According to HSE06 on r2SCAN geometries, Ge (Fd-3m) with B on 1.85% of the Ge sites (8.1×10²⁰ cm⁻³) (periodic array of neutral dopants, at the undoped r2SCAN lattice, no spin-orbit coupling, conduction band edge taken at L) (remark: not checked against measurements) has an EV − EF (undoped host with the same number of holes in jellium) of 0.367 eV. At the scalar-relativistic r2SCAN level, an isolated pair of neutral Li and Zn atoms (lowest electronic state found, spin-unrestricted) shows a mean-square total spin ⟨S²⟩ at a distance of 1.3 Å of 0.76, a mean-square total spin ⟨S²⟩ at a distance of 1.4 Å of 0.76, a mean-square total spin ⟨S²⟩ at a distance of 1.5 Å of 0.76, a mean-square total spin ⟨S²⟩ at a distance of 1.6 Å of 0.76, a mean-square total spin ⟨S²⟩ at a distance of 1.8 Å of 0.76 and a mean-square total spin ⟨S²⟩ at a distance of 2 Å of 0.76. According to HSE06 ΔSCF on r2SCAN geometries, a Ga atom (with a share of the trapped electrons; neighbours O at 1.89, 1.90 and 1.91 Å; nearest metal Zn at 2.49 Å; 3.44 Å from the defect) at interstitial H (charge -1; as a hydroxyl; nearest metals In at 2.5 Å, Zn at 2.6 Å, In at 2.8 Å, Zn at 2.8 Å and Zn at 2.8 Å) in reduced-density amorphous InGaZnO4 (ρ = 4.75 g cm⁻³) (remark: not checked against measurements; a learned potential made the glass; metals trap two of the electrons, and in HSE06 such forms are almost never as stable as charge +1; includes a lasting rearrangement of the glass; without the cell's charged background, about 0.2 eV higher per unit of positive charge) has a ΔBE(Ga 2p) relative to the Ga mean in the defect-free film of -1.18 eV. According to rev-vdW-DF2//r2SCAN+rVV10, the reaction O-H* + Ru(tmm)(CO)3 → O-Ru(CO)3(tmm·H)* (Ru(tmm)(CO)3 = tricarbonyl(trimethylenemethane)ruthenium) at a full inhibitor layer of acetylacetone (enol) (bound by Hacac + OH* → C5H7O2* + H2O; 3.6 per nm²) on amorphous Al2O3 with 7.2 OH/nm² (1.11 nm² supercell) (remark: not checked against measurements; a higher saddle may lie on the way; a surface atom is drawn up, over an unknown barrier; an unconfirmed saddle; one patch of a glass that a learned potential made; the slab has a lower form) has an energy of the transition state with respect to the separated reactants of 2.10 eV, an activation barrier from the adsorbed state of 2.60 eV and a change in transition-state energy due to the inhibitor (inhibited − uninhibited, most favorable site on each) of 1.40 eV. At the r2SCAN+rVV10 level, the reaction Si-N + HF → Si-F + H-N of one molecule with one Si-N bond in vitreous Si2N2O (encounter complex before reaction at one 1.75 Å bond selected for a low-lying TS, attacked Si centre with 4 N ligands, departing N linked to 3 Si at 115° and 154° to that bond) (remark: a learned potential made the glass) shows a partial charge of the attacked silicon from Bader analysis of 3.10 e, a net Bader charge on the departing N of -2.25 e, a Bader charge of the fluorine from the molecule of -0.80 e and a net Bader charge on the transferring H of 0.71 e. According to r2SCAN+rVV10, Cr_B in free-standing monolayer h-BN has a stable charge state at midgap Fermi level of 0.00 e. At the B2GP-PLYP-D3(BJ)//ωB97X-D3(BJ) level, Co(CO)2(NO)(N2) → Co(CO)2(NO) + N2 (gas phase) (remark: not checked against measurements) shows a bond cleavage energy at 0 K of 0.68 eV. According to r2SCAN meta-GGA, the recoil ejection of O from the surface of clean m-HfO2(-111) (O atom 0.46 Å below the topmost atom, with 3 O-Hf bonds to the surface, recoil along the outward surface normal, 1.31 nm² cell, 0 K) has a mean length of its O-Hf bonds to the surface (before the kick) of 2.14 Å, a q_Bader of the kicked O (before the kick) of -1.31 e and a mean Bader charge on the bonded Hf neighbors before the kick of 2.60 e. At the r2SCAN ΔSCF on r2SCAN+rVV10 geometries level, a surface Ti atom (bonded to H and 8 Si, and to C and Co of the adsorbate; level with the adsorbate-free surface's top heavy atom) beside intact adsorbed CoCp2 on bare, unpassivated (001) surface of the C54 polymorph of TiSi2 (coverage 0.64 × 10¹⁴ cm⁻²) (remark: its lab check passed, but had no case like this; the thin slab distorts; the surface is metastable, as it has a lower form; partly dissociated, with a bond stretched by over 18%; its calibration, in a metal, may not carry over) shows a Ti 2p3/2 core-level binding energy (CLBE, Fermi-level reference, aligned to one measured peak) of 453.91 eV. According to r2SCAN meta-GGA, interstitial carbon near the 4H-SiC(1-100)/SiO2 interface (0.1 Å into the amorphous SiO2 from interface 1, bonded to 1 C + 1 O + 1 Si at charge +2, bonded to 1 C + 3 Si at charge -2) (remark: one site in one model; a metastable level in HSE06; the same calculation in HSE06 missed its lab check) has a (+2/+1) charge transition level above the VBM of 4H-SiC of 0.38 eV. At the PBE0-D3(BJ)/SMD//B3LYP-D4 level, the aqueous cleavage of the Al-O bond of AlF2(H2O)-OAl(OH)2(H2O) (a cluster model of Al2O3) by H3PO4 (3 further explicit waters, etchant at 1 mol/L, a path on which the metal first binds the new group) (remark: this method missed its lab check; includes the metal's uptake of water; the metal may hold too few waters; forms with a further bridge, which can be much lower, were left out) shows a relative Gibbs energy of the pre-reactive complex (25 °C, separated reactants as zero) of -23.8 kJ/mol, an activation free energy from the separated reactants to the first transition state (Al–O bond formation) at 25 °C of -7.7 kJ/mol, an intermediate free energy referenced to the free reactants (bond not yet broken, entering group other than water bonded to the metal, 25 °C) of -46.9 kJ/mol, a Gibbs energy of the Al–O cleavage transition state (TS2) at 25 °C measured from the reactants at infinite separation of -16.4 kJ/mol and a relative free energy of the product complex (PC) at 25 °C, with the sum of the isolated reactants set to zero of -43.2 kJ/mol. At the r2SCAN meta-GGA level, the 4H polytype of SiC (P6₃mc) with indium substituted for 2.08% of its silicon atoms (1.0×10²¹ dopants per cm³) (periodic array of neutral dopants, site beside 4 C (hexagonal), at the undoped r2SCAN lattice, site symmetry 3m) (remark: not checked against measurements; another form is close in energy, and other methods may prefer it) shows a spin–orbit coupling (SOC) contribution to the depth of EF below the valence band top for the pure host with rigid bands at the same hole density of 0.004 eV. According to B2GP-PLYP-D3(BJ)//ωB97X-D3(BJ), the gas-phase dissociative ionization e⁻ + Cu(OH)(dmap) → Cu(OH)⁺ + dmap + 2 e⁻ (dmap: 1-dimethylamino-2-propoxo) (remark: not checked against measurements) has a 0 K thermochemical limit for the reaction of 12.33 eV. At the CCSD(T)//ωB97X-D3(BJ) level, the gas-phase ion-pair formation e⁻ + SnCl(OH) → SnCl⁺ + OH⁻ + e⁻ (remark: not checked against measurements) shows a 0 K thermochemical limit for the reaction of 9.42 eV. At the rev-vdW-DF2 level, CH3N(C)CH2CHNC adsorbed on Al/Co-terminated CoAl(110) shows a Bader net charge Q_ads of -1.27 e, a work function change upon adsorption at one adsorbate per 0.91 nm² of -1.21 eV and an ω_max of the adsorbate (harmonic) of 3049 1/cm. At the HSE06-D3(BJ)//r2SCAN+rVV10 level, the reaction GeH2(g) → GeH2* (addition to dangling bonds; the Ge atom bridges the two sites) at two bonded surface atoms (bare Si and bare Si) on H-covered Si(110) surface, apart from the reacting sites (1.25 nm² surface cell) (remark: not checked against measurements) shows an energy of reaction, from isolated reactants to product of -2.86 eV. At the PBEsol ΔSCF on r2SCAN+rVV10 geometries level, a surface Ru atom (bonded to 9 Ru, and to Cl of the adsorbate; 1.2 Å below the adsorbate-free surface's top heavy atom; one of 4 alike) beside reacted Si2Cl6 (split into Cl4Si2 (on O and Ru) and 2 × Cl (on Ru)) on Ru(0001)-(2×2) with 0.25 ML of O in hcp sites (coverage 0.99 × 10¹⁴ cm⁻²) (remark: its lab check passed, but had no case like this; other products may be lower) shows a Ru 3d5/2 core-level binding energy (CLBE, Fermi-level reference, aligned to one measured peak) of 279.71 eV and a Ru 3d5/2 BE shift from the substrate signal of -0.29 eV. According to ωB97X-D3(BJ), the product complex of the gas-phase ligand exchange RhCl3 + Al(CH3)3 → Rh(CH3)Cl2 + Al(CH3)2Cl (singlet) has a length of the Rh–Cl bond that is cleaved in the reaction of 4.09 angstrom, a MBO(Rh–Cl) for the bond broken during the reaction of 0.00, a length of the Al–C bond that is cleaved in the reaction of 3.39 angstrom, a MBO(Al–C) for the bond broken during the reaction of 0.00, a distance between the Rh and C atoms that become bonded in the reaction of 1.99 angstrom and a Mayer bond order for the rhodium–carbon bond established in the course of the reaction of 1.11. At the scalar-relativistic LDA level, the O–In pair (neutral atoms, isolated) (lowest electronic state found, relative to the separated-atom limit) (remark: not checked against measurements) shows an interaction energy ΔE_int at 0.2 Å of 7367.2 eV, an interaction energy ΔE_int at 0.25 Å of 4551.9 eV, an interaction energy ΔE_int at 0.3 Å of 2974.5 eV, an interaction energy ΔE_int at 0.35 Å of 2050.3 eV, an interaction energy ΔE_int at 0.4 Å of 1473.8 eV and an interaction energy ΔE_int at 0.45 Å of 1079.9 eV. According to rev-vdW-DF2, the elementary step CH3CHCH* + * → CH3CCH* + H* on Mo(321) (remark: this method missed its lab check; no saddle was found on the path) has an Ea along the proposed path (from the adsorbed reactant) of 0.16 eV. At the HSE06 on r2SCAN geometries level, an O atom (bonded to 2 In and 1 Ga; 2.55 Å from the defect) at interstitial H (charge -1; as a hydroxyl; nearest metals In at 2.6 Å, Ga at 2.8 Å, Ga at 2.8 Å, In at 2.9 Å and Ga at 3.0 Å) in amorphous InGaO_x (In/Ga = 3/1) (remark: such values missed their lab check; a learned potential made the glass; it may ionize in a larger cell; metals trap two of the electrons, and in HSE06 such forms are almost never as stable as charge +1) shows a C_Q (e²qQ/h) of ¹⁷O of -1.44 MHz. At the r2SCAN+rVV10 level, the reaction O-H* + Si2H6 → O-SiH2(SiH3)* + H2 on amorphous SiO2 with a methylated surface, used as a model of SiOCH, having 2.8 Si-CH3 and 1.4 OH per square nanometer (1.45 nm² supercell) (remark: not checked against measurements; one patch of a glass that a learned potential made; the slab may have a lower form) shows a reaction energy from the separated reactants to the adsorbed products of -1.06 eV, an E(separated products) − E(separated reactants) of -1.02 eV and a desorption energy of the gaseous by-product of 0.04 eV. According to PBE0-D3(BJ), the gas-phase reaction OCHNCO → NHCO + CO has a size of the transition state's single imaginary frequency of 1394 1/cm, a dTS(C-H), breaking bond of 1.123 angstrom, a dTS(C-N), breaking bond of 2.073 angstrom and a N–H distance in the transition state, forming bond of 1.569 angstrom. At the r2SCAN on PBEsol geometries level, random substitution of gold by aluminum in AuAl2 (space group Fm-3m, no. 225) (c = 5.8/100 per lattice site, or 17% relative to Au sites only) shows a rough proportion of the projected density of states (PDOS) at the Fermi energy due to aluminum of 45 % and a rough proportion of the projected density of states (PDOS) at the Fermi energy due to gold of 55 %. At the scalar-relativistic Hartree-Fock level, the B–Pt pair (neutral atoms, isolated) (lowest electronic state found, relative to the separated-atom limit) (remark: not checked against measurements; lacks spin-orbit coupling, which matters here) shows an interaction energy ΔE_int at 1.4 Å of 1.146 eV and an interaction energy ΔE_int at 1.5 Å of -0.930 eV. At the PBEsol ΔSCF on r2SCAN+rVV10 geometries level, a surface Rh atom (bonded to 9 Rh, and to 2 C of the adsorbate; 0.2 Å above the adsorbate-free surface's top heavy atom; one of 2 alike) beside intact adsorbed MgCp2 on clean Rh(111) surface (coverage 1.01 × 10¹⁴ cm⁻²) (remark: its lab check passed, but had no case like this; partly dissociated, with a bond stretched by over 18%; at best metastable, as a reacted form is lower) shows a Rh 3d5/2 core-level binding energy (CLBE, Fermi-level reference, aligned to one measured peak) of 306.95 eV and a Rh 3d5/2 BE shift from the substrate signal of -0.27 eV. According to BEEF-vdW on rescaled rev-vdW-DF2 geometries, one aluminum atom incorporated on the silicon sublattice of Ti5Si3 at 5.1 Å below the Si/Ti-terminated (0001) face (remark: the same calculation in rev-vdW-DF2 missed its lab check on pure metals) has an Al_Si defect formation energy with chemical potentials from solid Al and solid Si of 1.32 eV. At the GGA-PBEsol level, antifluorite Rh2As shows a length of lattice vector a of 5.664 angstrom. When it is measured, a = 5.675 Å (α, anti-CaF2 type (C1)). According to CCSD(T)//PBE0-D3(BJ), the gas-phase reaction Mg(dmp)2 → Mg(dmp) + dmp (dmp: 3-dimethylaminopropyl) (remark: not checked against measurements) has a bond dissociation energy at 298 K (as an enthalpy) of 329.7 kJ/mol. According to r2SCAN+rVV10, Cu adatom on freestanding 1H-MoS2 (monolayer) with a triple S-column vacancy around one ring (adsorption site, 75-atom periodic sheet) has an absolute HOMO level on the vacuum scale, atom side of -5.62 eV and a LUMO energy relative to the vacuum level on the atom's side of -5.25 eV. According to GGA-PBEsol, Gd-doped antipolar orthorhombic Pbca ZrO2 with 18.8% Gd on the cation sites and 4.69% charge-compensating O vacancies on the O sites (relaxed lattice parameters and positions (zero stress), one Zr26Gd6O61 SQS, no configurational averaging) (remark: not checked against measurements; the antipolar phase is strongly distorted; a more distorted form of the stress-free antipolar phase is lower) has a minimum pseudocubic lattice parameter of 5.098 angstrom, a middle pseudocubic lattice parameter of 5.157 angstrom and a length of the longest pseudocubic cell edge of 5.256 angstrom. At the ωB97M-V//ωB97X-D3(BJ) level, the dissociation of NbCl2 into NbCl and Cl in the gas phase (remark: not checked against measurements) shows a bond cleavage energy at 0 K of 5.01 eV.